{"compound": "Ca4H5F3", "space_group": "#215", "method": "r2SCAN", "isotropic aggregate VP [km s⁻¹]": 6.967, "polycrystalline transverse sound velocity [km s⁻¹]": 4.072, "θD^el [K]": 566.6}
{"compound": "SnCuScMg", "space_group": "#216", "method": "HISS", "isotropic aggregate VP [km s⁻¹]": 4.588, "polycrystalline transverse sound velocity [km s⁻¹]": 2.413, "θD^el [K]": 299.4}
{"compound": "InAl3Zn2Zr2", "space_group": "#69", "method": "PBEsol", "isotropic aggregate VP [km s⁻¹]": 5.875, "polycrystalline transverse sound velocity [km s⁻¹]": 3.549, "θD^el [K]": 452.1}
{"compound": "MgTeO4", "space_group": "I-4", "method": "PBEsol", "remark": "doubtful: two programs disagree under PBEsol", "isotropic aggregate VP [km s⁻¹]": 2.518, "polycrystalline transverse sound velocity [km s⁻¹]": 1.412, "θD^el [K]": 167.8}
{"compound": "Ga2In2SbAs3", "space_group": "#5", "method": "PET-MAD-S 1.6 (machine-learned potential)", "isotropic aggregate VP [km s⁻¹]": 4.149, "polycrystalline transverse sound velocity [km s⁻¹]": 2.344, "θD^el [K]": 258.9}
{"compound": "Pt4Ti4Si3Ge", "space_group": "#215", "method": "PBEsol", "isotropic aggregate VP [km s⁻¹]": 5.410, "polycrystalline transverse sound velocity [km s⁻¹]": 2.771, "θD^el [K]": 361.1}
{"compound": "V3P", "space_group": "#223", "method": "HSE06", "isotropic aggregate VP [km s⁻¹]": 8.234, "polycrystalline transverse sound velocity [km s⁻¹]": 4.774, "θD^el [K]": 689.2}
{"compound": "Cd6S4TeSe", "space_group": "#8", "method": "PBEsol", "isotropic aggregate VP [km s⁻¹]": 3.834, "polycrystalline transverse sound velocity [km s⁻¹]": 1.755, "θD^el [K]": 197.2}
{"compound": "TiNiCuAl", "space_group": "F-43m", "method": "PET-OMAD-S (machine-learned potential)", "isotropic aggregate VP [km s⁻¹]": 5.980, "polycrystalline transverse sound velocity [km s⁻¹]": 3.059, "θD^el [K]": 436.6}
{"compound": "K4Au4Se3S", "space_group": "Pm", "method": "PBEsol", "isotropic aggregate VP [km s⁻¹]": 1.672, "polycrystalline transverse sound velocity [km s⁻¹]": 0.832, "θD^el [K]": 87.28}
{"compound": "Be6Te5O", "space_group": "P31m", "method": "LDA", "isotropic aggregate VP [km s⁻¹]": 5.123, "polycrystalline transverse sound velocity [km s⁻¹]": 3.010, "θD^el [K]": 377.3}
{"compound": "VTaNb2C2", "space_group": "#8", "method": "PBEsol", "isotropic aggregate VP [km s⁻¹]": 6.385, "polycrystalline transverse sound velocity [km s⁻¹]": 3.408, "θD^el [K]": 481.9}
{"compound": "Zn3Sr2", "space_group": "#71", "method": "PBEsol", "isotropic aggregate VP [km s⁻¹]": 3.304, "polycrystalline transverse sound velocity [km s⁻¹]": 1.821, "θD^el [K]": 206.1}
{"compound": "Al2InAs2P", "space_group": "#6", "method": "PBEsol", "isotropic aggregate VP [km s⁻¹]": 5.402, "polycrystalline transverse sound velocity [km s⁻¹]": 2.996, "θD^el [K]": 346.3}
{"compound": "GaBN2", "space_group": "#8", "method": "r2SCAN", "isotropic aggregate VP [km s⁻¹]": 9.453, "polycrystalline transverse sound velocity [km s⁻¹]": 5.482, "θD^el [K]": 887.4}
{"compound": "Sc2ZnAl3", "space_group": "Pmm2", "method": "PBEsol", "isotropic aggregate VP [km s⁻¹]": 7.056, "polycrystalline transverse sound velocity [km s⁻¹]": 4.400, "θD^el [K]": 554.7}
{"compound": "ZnCuPtHf", "space_group": "#216", "method": "PET-OMAD-S (machine-learned potential)", "isotropic aggregate VP [km s⁻¹]": 3.702, "polycrystalline transverse sound velocity [km s⁻¹]": 1.194, "θD^el [K]": 163.4}
{"compound": "IrV6Ge", "space_group": "#200", "method": "PET-OMat-S (machine-learned potential)", "isotropic aggregate VP [km s⁻¹]": 6.192, "polycrystalline transverse sound velocity [km s⁻¹]": 3.380, "θD^el [K]": 470.4}
{"compound": "Ga3Nb3Ti3ZrHf2", "space_group": "#35", "method": "PBEsol", "isotropic aggregate VP [km s⁻¹]": 4.708, "polycrystalline transverse sound velocity [km s⁻¹]": 2.287, "θD^el [K]": 295.0}
{"compound": "Hf3SeS2", "space_group": "Cmcm", "method": "PBEsol", "isotropic aggregate VP [km s⁻¹]": 5.077, "polycrystalline transverse sound velocity [km s⁻¹]": 2.966, "θD^el [K]": 379.3}
{"compound": "W5Ta3", "space_group": "#229", "method": "EAM (force field)", "isotropic aggregate VP [km s⁻¹]": 4.754, "polycrystalline transverse sound velocity [km s⁻¹]": 2.516, "θD^el [K]": 328.8}
{"compound": "Pt3Au2La", "space_group": "#65", "method": "PBEsol", "isotropic aggregate VP [km s⁻¹]": 3.911, "polycrystalline transverse sound velocity [km s⁻¹]": 1.923, "θD^el [K]": 240.3}
{"compound": "wurtzite GaP", "space_group": "#186", "method": "PBEsol", "isotropic aggregate VP [km s⁻¹]": 6.093, "polycrystalline transverse sound velocity [km s⁻¹]": 3.552, "θD^el [K]": 431.7, "experimental value": "GaP (F-43m): longitudinal speed of sound 6.33 km/s, transverse speed of sound 3.75 km/s; GaP (zincblende, F-43m): Debye temperature 468 K"}
{"compound": "L12 Ni3Pd", "space_group": "Pm-3m", "method": "EAM (force field)", "isotropic aggregate VP [km s⁻¹]": 4.964, "polycrystalline transverse sound velocity [km s⁻¹]": 2.532, "θD^el [K]": 368.8}
{"compound": "AgIrHfSc", "space_group": "#216", "method": "MACE-MPA-0 (machine-learned potential)", "isotropic aggregate VP [km s⁻¹]": 4.027, "polycrystalline transverse sound velocity [km s⁻¹]": 1.795, "θD^el [K]": 228.5}
{"compound": "AlIrO4", "space_group": "#65", "method": "PBEsol", "isotropic aggregate VP [km s⁻¹]": 7.079, "polycrystalline transverse sound velocity [km s⁻¹]": 3.868, "θD^el [K]": 599.6}
{"compound": "Sr3BaS4", "space_group": "Pm-3m", "method": "SevenNet-l3i5+D3(BJ) (machine-learned potential)", "isotropic aggregate VP [km s⁻¹]": 4.600, "polycrystalline transverse sound velocity [km s⁻¹]": 2.555, "θD^el [K]": 277.3}
{"compound": "InSc3S", "space_group": "#221", "method": "PET-MAD-S 1.6 (machine-learned potential)", "isotropic aggregate VP [km s⁻¹]": 5.730, "polycrystalline transverse sound velocity [km s⁻¹]": 3.153, "θD^el [K]": 370.1}
{"compound": "In2SeBr2Cl2", "space_group": "#69", "method": "PBEsol", "isotropic aggregate VP [km s⁻¹]": 2.306, "polycrystalline transverse sound velocity [km s⁻¹]": 1.080, "θD^el [K]": 115.5}
{"compound": "PtGe2", "space_group": "#225", "method": "MACE-MPA-0 (machine-learned potential)", "isotropic aggregate VP [km s⁻¹]": 3.957, "polycrystalline transverse sound velocity [km s⁻¹]": 1.701, "θD^el [K]": 215.9}
{"compound": "Cu7Au", "space_group": "#225", "method": "PET-OMat-S (machine-learned potential)", "isotropic aggregate VP [km s⁻¹]": 4.362, "polycrystalline transverse sound velocity [km s⁻¹]": 2.026, "θD^el [K]": 291.4}
{"compound": "Mg3PCl3", "space_group": "Pm-3m", "method": "PET-OMAD-S (machine-learned potential)", "isotropic aggregate VP [km s⁻¹]": 6.494, "polycrystalline transverse sound velocity [km s⁻¹]": 3.995, "θD^el [K]": 484.6}